DFT results

We ran HSEsol on the (100) surface of gallium manganese tungsten oxide (Ga₂MnWO₈) in Cmmm (9.5 Å slab) and found that its ionization energy is 7.71 eV.